Calculated properties

- single Rh adatom at an A step (with a square microfacet) of Ir(111): r2SCAN+rVV10 (remark: this method missed its lab check on metal adatoms) adsorption energy at the step's foot, from the free atom (negative if bound) -5.982 eV
- Mo2C (space group #60), structure optimized with r2SCAN, axes chosen so that b > c > a: HSE06 + Boltzmann transport with a constant relaxation time (remark: the same calculation in r2SCAN missed its lab check on Hall coefficients for a constant mean free path) ordinary weak-field Hall coefficient at 295 K (negative if electron-like) (field along a) -3.62 ×10⁻¹⁰ m³/C, ordinary weak-field Hall coefficient at 295 K (negative if electron-like) (field along b) 0.193 ×10⁻¹⁰ m³/C, ordinary weak-field Hall coefficient at 295 K (negative if electron-like) (field along c) -2.28 ×10⁻¹⁰ m³/C, ordinary weak-field Hall coefficient at 295 K (negative if electron-like) (averaged over directions) -1.90 ×10⁻¹⁰ m³/C
- the third transition state in the aqueous cleavage of the Si-O bond of Si(OH)2F-OSiH3 (a cluster model of SiO2) by water (helped by acetic acid), 3 further explicit waters, etchant at 1 mol/L, associative path; at this point: H transfer: ωB97M-V/SMD//B3LYP-D4 Si-O Wiberg bond order (bond to the leaving group) 0.42, intrinsic atomic orbital charge on the central Si 1.92 e, intrinsic atomic orbital charge on the leaving O -0.90 e
- α-quartz SiO2 (space group #154), As_{Si}-F_{O} complex, charge 0, C1 symmetry, local vibrational mode: the only one, mainly a stretch of Si-F, in a phonon gap: r2SCAN share of the mode's kinetic energy (on the defect's F) 0.43, share of the mode's kinetic energy (on a Si 1.57 Å from the defect's F) 0.39, angle of the motion from the c axis (for the defect's F) 46 degrees
- HfSiO4 (space group #141), Sb_{Si} defect: r2SCAN with HSE06 band edges (remark: a further charge may be stable; this method missed its lab check) highest stable charge 1 e, lowest stable charge -1 e
- aqueous conversion of [Bi(C3H4N2)(OH)(H2O)5]²⁺ (distorted pentagonal bipyramidal, singlet, ligand bound by 1 ring N, protonated at ring N) to [Bi(C3H4N2)(OH)(H2O)3]²⁺ (square pyramidal, singlet, ligand bound by 1 ring N, protonated at ring N), balanced by liquid water; ligand, in any protonation state: imidazole: ωB97M-V/SMD//B3LYP-D4 with no outer waters (remark: not checked against measurements) standard Gibbs energy change at 25 °C -12.8 kJ/mol
- 5-atom Cu cluster on bare hexagonal La2O3(0001), adsorption only, no surface reaction: rev-vdW-DF2 (remark: the same calculation in r2SCAN+rVV10 missed its lab check) energy of the heaped or upright form less the flat-lying form 0.03 eV
- gaseous LuOF⁻, doublet, anion of: fluorooxolutetium: ωB97X-D3(BJ) zero-point energy 0.087 eV
- amorphous Si2N2O surface terminated with 1.7 NH2, 3.4 OH and 3.4 NH groups per nm², band of the Si-N stretch of NH2 bonded to Si (mixed with the motion of the slab's own bonds; antisymmetric Si-N stretch of NH bonded to two Si; 3 modes per cell), in-plane cell area of 1.2 nm²: rev-vdW-DF2 (remark: one small patch, and a learned potential made the glass) mean length of the stretching bonds 1.715 Å
- t-ZrO2:Ga (P42/nmc) with 6.25% Ga on the cation sublattice and 1.56% charge-compensating V_O on the O sublattice, no applied stress, one SQS realization with cell contents Zr30Ga2O63: HSE06 (remark: not checked against measurements) mean optical permittivity 4.66
- SiI2CH2CHCH2_ad → SiICH2CHCH2_ad + I_ad on δ-Ni2Si (100) (Ni-terminated, axes b < a < c): optB88-vdW//rev-vdW-DF2 (remark: not checked against measurements) reaction energy (each species adsorbed separately) -0.28 eV
- amorphous multicomponent oxide with In, Ga and Zn cations in a mole ratio of 1:1:2, O atom (bonded to 1 In, 1 Ga and 1 Zn; 3.16 Å from the defect) at interstitial H (charge -1; as a hydroxyl; nearest metals In at 2.5 Å, In at 2.6 Å, In at 2.8 Å, Zn at 2.8 Å and Ga at 3.0 Å): r2SCAN (remark: such values missed their lab check; a learned potential made the glass; metals trap two of the electrons, and in HSE06 such forms are almost never as stable as charge +1; includes a lasting rearrangement of the glass) quadrupole coupling C_Q of ¹⁷O 4.89 MHz, field-gradient asymmetry η 0.56
- monoclinic ZrO2 (space group #14), indium diffusing interstitially, path: the lowest for long-range travel within one plane, charge +1: r2SCAN (remark: not checked against measurements) migration barrier 2.10 eV
- diamond cubic Si (space group Fd-3m), Zn on Si's site next to interstitial F, charge 0, spin 1/2, about Cs symmetry, nucleus: Si with 4 Si at 2.35 to 2.36 Å, 6.09 Å from the atom with the most spin, mean of 2 alike: r2SCAN on HSE06 geometries (remark: the isotropic part lacks core polarization) isotropic ²⁹Si hyperfine coupling a -11.6 MHz, axial ²⁹Si hyperfine coupling b (A∥ = a + 2b) -3.58 MHz
- CrB-type MoB, r²SCAN geometry, c < a < b setting: HSE06 + Boltzmann transport with a constant mean free path (remark: the same calculation in r2SCAN missed its lab check) apparent carrier density from the size of the mean Hall coefficient at 295 K 8.59 ×10²² cm⁻³, Hall mobility at 295 K per nm of mean free path 0.973 cm²/(V s)
- CuAu-ordered GaAlAs2, Hf_{Ga} defect, ordered alloy: r2SCAN with HSE06 band edges (remark: spin-orbit coupling matters here, and is left out; less sure for a partly filled d or f shell; this method missed its lab check) transition level above valence band (+1/0) 1.45 eV, transition level below conduction band (+1/0) 0.40 eV
- reaction CNH* → NH* + C* on Si-terminated TiSi(210) (axes b < c < a): harmonic transition-state theory on r2SCAN+rVV10//rev-vdW-DF2 (remark: the same calculation in rev-vdW-DF2 missed its lab check on barriers; the surface itself rearranges) log10 of the backward rate constant in s⁻¹ (300 °C, per site at unit coverages) -2.5
- SiBrI3(ads) → SiI3(ads) + Br(ads) on Si-terminated tetragonal WSi2(112): RPBE//rev-vdW-DF2 (remark: an adsorbate has partly split; the barrier may be far too high, as the path may not begin at the reactant's lowest pose; the saddle is mainly another motion than the bond's breaking; further bonds break past the saddle) activation barrier from the adsorbed reactant 0.86 eV
- Σ19 (331)[1-10] symmetric tilt grain boundary in rock-salt TiC: PBEsol + Landauer transport (remark: the same calculation in r2SCAN missed its lab check on pure metals' clean boundaries) specific resistance 14.2 fΩ m², mean electron reflection probability 82.2 %, Landauer conductance per area 0.05772 ×10¹⁵ S/m²
- amorphous In-Ga-Zn oxide (In:Ga:Zn = 3:1:2), O vacancy (charge +1; the missing O was bonded to 1 In, 1 Ga and 2 Zn; nearest metals Ga at 1.8 Å, In at 2.0 Å, Zn at 2.6 Å, Zn at 2.8 Å and Zn at 2.9 Å): r2SCAN (remark: not checked against measurements; a learned potential made the glass; the structure isn't a minimum in HSE06; this form is never the stable one in HSE06) standard deviation of the whole ESR pattern from In, Ga and H hyperfine splittings 98.1 mT, standard deviation of the whole ESR pattern from In, Ga and H hyperfine splittings (without the nucleus that adds most) 52.7 mT, participation ratio of the spin (as a share of a cell of about 170 atoms) 0.052
- dissociative electron capture by gaseous TiH3(SH) to form the TiH3⁻ anion and neutral SH: CCSD(T)//ωB97X-D3(BJ) (remark: not checked against measurements) thermochemical threshold energy at 0 K 2.26 eV
- pristine (101) facet of anatase TiO2, etch step HCl(g) → Cl (on 1 Ti) + H (on 1 O) (HCl splitting its H-Cl bond, starting over Ti and O), surface area of 1.16 nm² per cell: transition-state theory on ωB97M-V//r2SCAN+rVV10 (remark: not checked against measurements) log10 of the rate constant of crossing the barrier in s⁻¹ (from the adsorbed state, 25 °C) 11.1, log10 of the rate constant of crossing the barrier in s⁻¹ (from the adsorbed state, 250 °C) 11.6, log10 of the rate constant of crossing the barrier in s⁻¹ (from the adsorbed state, 600 °C) 11.9
- α-MoSi2 (space group I4/mmm), Au on Mo's site: PBEsol (remark: not checked against measurements) change in formation energy at a hydrostatic volume change of -1.5% 126 meV, change in formation energy at a hydrostatic volume change of +1.5% -126 meV, change in formation energy at -2% biaxial strain in the (001) plane 352 meV, change in formation energy at +2% biaxial strain in the (001) plane -416 meV, change in formation energy at -1% strain under uniaxial stress along [100] 62 meV, change in formation energy at +1% strain under uniaxial stress along [100] -80 meV
- pair of neutral Se and La atoms in vacuum, state: lowest found, energy reference: free atoms: scalar-relativistic MP2 (remark: not checked against measurements) interaction energy (1 Å apart) 229.4 eV, interaction energy (1.1 Å apart) 154.8 eV, interaction energy (1.2 Å apart) 105.1 eV, interaction energy (1.3 Å apart) 70.94 eV, interaction energy (1.4 Å apart) 47.49 eV, interaction energy (1.6 Å apart) 19.29 eV